Computed values

At the DFT-LDA level, a (110)-oriented RuIr3 surface (P4/mmm) (thickness t = 3.8 Å) shows a density of states within about 0.2 eV of the Fermi level of 1.818 states/eV per atom.